formula, system, functional, remark, result
non-crystalline SiO₂ bearing 4.1 surface OH groups per nm², "reaction O-H* + SiHCl3 → O-SiCl3* + H2 (first ligand exchange), 1.45 nm² cell", transition-state theory on rev-vdW-DF2//r2SCAN+rVV10, r2SCAN+rVV10 missed its lab check on barriers; one patch of a glass that a learned potential made, "log10(r/s⁻¹) per free site from the gas at 1 Torr and 100 °C -7.8; log10(r/s⁻¹) per free site from the gas at 1 Torr and 200 °C -6.1; log10(r/s⁻¹) per free site from the gas at 1 Torr and 300 °C -4.9; log10(r/s⁻¹) per free site from the gas at 1 Torr and 400 °C -4.1; log10 k for the surface reaction of the adsorbed reactant (k in s⁻¹, 100 °C) -4.5; log10 k for the surface reaction of the adsorbed reactant (k in s⁻¹, 200 °C) -1.1"
chlorine-passivated Si₀.₅Ge₀.₅(100)-2×1 surface with a single Cl bonded to every dimer atom, "etch step (*Ge)2(*SiCl)GeCl + HCl(g) → (*Ge)(*SiCl)GeCl2 + *GeH (HCl breaking the Ge-Ge back bond), at the Ge that starts bonded to Cl at 2.16, Ge at 2.44, Ge at 2.45 and Si at 2.47 Å, whose 2.45 Å bond breaks, 1.22 nm² cell", transition-state theory on HSE06-D3(BJ)//r2SCAN+rVV10, r2SCAN+rVV10 missed its lab check on barriers; a lower path may exist; one random arrangement of the alloy, log10(r/s⁻¹) for barrier crossing per vacant site from the gas at 1 Torr and 25 °C -25.3; log10(r/s⁻¹) for barrier crossing per vacant site from the gas at 1 Torr and 250 °C -13.2; log10(r/s⁻¹) for barrier crossing per vacant site from the gas at 1 Torr and 600 °C -6.6; log₁₀ of the surface reaction rate constant k (s⁻¹) from the adsorbed state at 25 °C -19.0; log₁₀ of the surface reaction rate constant k (s⁻¹) from the adsorbed state at 250 °C -6.1
"Si(111), with one Br on each top Si atom", "etch step (*Si)3SiBr + HF(g) → (*Si)3SiF + HBr(g) (HF replacing Br), 1.15 nm² cell", transition-state theory on HSE06-D3(BJ)//r2SCAN+rVV10 with a ωB97M-V cluster correction, r2SCAN+rVV10 missed its lab check on barriers; a higher saddle may lie on the way, log10(r/s⁻¹) for barrier crossing per vacant site from the gas at 1 Torr and 25 °C -25.3; log10(r/s⁻¹) for barrier crossing per vacant site from the gas at 1 Torr and 250 °C -13.4; log10(r/s⁻¹) for barrier crossing per vacant site from the gas at 1 Torr and 600 °C -6.9; log₁₀ of the surface reaction rate constant k (s⁻¹) from the adsorbed state at 25 °C -19.1
β-Si₃N₄(0001) terminated with 6.0 NH₂ and 6.0 NH groups per nm², "reaction N-Ta(NMe2)4* + NH3 → N-Ta(NH2)(NMe2)3* + HNMe2 (co-reactant's ligand exchange; following N-H* + Ta(NMe2)5 → N-Ta(NMe2)4* + HNMe2; the grafted Ta is bonded to one NH of the surface), 1.50 nm² cell", transition-state theory on RPBE//r2SCAN+rVV10, r2SCAN+rVV10 missed its lab check on barriers, "log10(rate/s⁻¹) per free site from the gas at 1 Torr, 100 °C -16.4; log10(rate/s⁻¹) per free site from the gas at 1 Torr, 200 °C -12.6; log10(rate/s⁻¹) per free site from the gas at 1 Torr, 300 °C -10.1; log10(rate/s⁻¹) per free site from the gas at 1 Torr, 400 °C -8.3"